Within PBE+D3(BJ), trigonal Ag2WZrS4 [P3m1] is found to have a lowest optical phonon at the zone centre (negative if imaginary) of -30.23 cm⁻¹.

Within PBE+D3(BJ), HfZrSn2S8 [P3m1] is found to have a lowest optical phonon at the zone centre (negative if imaginary) of 15.86 cm⁻¹.

titanium mononitride (-0.75% isotropic strain within the (001) plane) was studied in PBE+D3(BJ)-ATM, where its lowest optical phonon at the zone centre (negative if imaginary) equals 521.5 cm⁻¹.

CaTe [P63/mmc] was studied in PBEsol, where its lowest optical phonon at the zone centre (negative if imaginary) equals 55.11 cm⁻¹, its mean electronic relative permittivity equals 5.118, its long-wavelength refractive index (mean over directions) equals 2.262 and its birefringence (extraordinary less ordinary index) equals 0.276.

monoclinic Ge2Bi2SeTe4 [Cm] was studied in PBEsol, where its lowest optical phonon at the zone centre (negative if imaginary) equals -33.08 cm⁻¹.

Within r2SCAN, tetragonal zirconium(IV) sulfide [P4_2/nmc] is found to have a lowest optical phonon at the zone centre (negative if imaginary) of -72.36 cm⁻¹.

monoclinic Cd4SSeTe2 [Pm] was studied in MACE-MPA-0 (machine-learned potential), where its lowest optical phonon at the zone centre (negative if imaginary) equals 29.09 cm⁻¹.

Within PET-MAD-S 1.6 (machine-learned potential), monoclinic HgCd5Te6 [C2/m] is found to have a lowest optical phonon at the zone centre (negative if imaginary) of -63.03 cm⁻¹.

tetragonal Zr2Zn [I4/mmm] was studied in LDA, where its lowest optical phonon at the zone centre (negative if imaginary) equals 121.9 cm⁻¹.

Within LDA, cubic In4Se3S [Pm-3m] (+3% uniaxial deformation along [111], cell otherwise fixed) is found to have a lowest optical phonon at the zone centre (negative if imaginary) of 14.21 cm⁻¹.

In2SeS [P63mc] was studied in PET-MAD-S 1.6+D3(BJ) (machine-learned potential), where its lowest optical phonon at the zone centre (negative if imaginary) equals 19.85 cm⁻¹.

Within CHGNet 0.3.0 (machine-learned potential), orthorhombic WNbO5 [Amm2] is found to have a lowest optical phonon at the zone centre (negative if imaginary) of -73.57 cm⁻¹.